Compound	Symmetry	Theory	Bulk modulus [GPa]
rhombohedral CdIn$_4$Bi$_4$S	R3m	PET-OMAD-S (machine-learned potential)	36
monoclinic K$_2$AcSbSe$_4$	P2/m	PET-OMat-S (machine-learned potential)	31
rhombohedral Hf$_2$BSe	R3m	PBEsol	147
rhombohedral TiV$_3$O$_6$	R3	PET-OMat-S (machine-learned potential)	188
V4CN3	Pmm2	MACE-MPA-0 (machine-learned potential)	323
orthorhombic Hg$_5$S$_4$Se	Imm2	PBEsol	58
tetragonal Al$_2$CO (aluminium monoxycarbide)	P-4m2	PBEsol	156
Mo2TeSe3	C2/m	MACE-MPA-0+D3(BJ) (machine-learned potential)	55
orthorhombic InZnRhO$_4$	Imma	PBEsol	165
K4SSe	R-3m	PBEsol	19
tetragonal LaPdZnGe$_2$	I-4m2	PET-MAD-S 1.6 (machine-learned potential)	86
trigonal TiMo$_3$S$_5$Te$_3$	P3m1	HSE06+D3(BJ)	63
cubic Cu$_3$Ti	Fm-3m	PBEsol	158
monoclinic Cd$_3$Al$_2$GaSb$_3$Te$_3$	Cm	PET-MAD-S 1.6 (machine-learned potential)	43
cubic Ti$_3$Ge	Pm-3n	LDA	147
orthorhombic Hf$_2$TaSn	Ama2	PBEsol	137
monoclinic InGaS$_2$	P2$_1$/m	PBEsol	17
orthorhombic Ru$_5$Pb$_3$	Cmmm	PET-OMat-S (machine-learned potential)	152
tetragonal BaAgAl$_6$	P4/mmm	PET-OMat-S (machine-learned potential)	56
monoclinic SrCaO$_4$	P2/c	SevenNet-0 (machine-learned potential)	84
tetragonal V$_8$Au	I4/mmm	PET-OMat-S (machine-learned potential)	179
trigonal Ta$_2$NbWC$_2$	P3m1	PBEsol	277
Pb3Zn3Te5Se	Cm	rVV10	24
rhombohedral RbZn$_2$BO$_3$Br$_2$	R32	PBEsol	34
tetragonal ScCuRhSi$_2$	I-4m2	SevenNet-l3i5 (machine-learned potential)	146
WMo2Cr	P4/mmm	PBEsol	287
rhombohedral KLaTe$_2$	R-3m	PET-MAD-S 1.6 (machine-learned potential)	25
SrCaPtAl	R3m	PBEsol	28
tetragonal CdZnGaAl$_2$	I4mm	PET-OMAD-S (machine-learned potential)	64
tetragonal BaAg$_2$GaS$_4$	I-42m	MACE-MPA-0 (machine-learned potential)	48
trigonal YHfAu$_2$Ge$_2$	P-3m1	PBEsol	113
tetragonal MgYPtGe$_2$	I-4m2	HSE06	106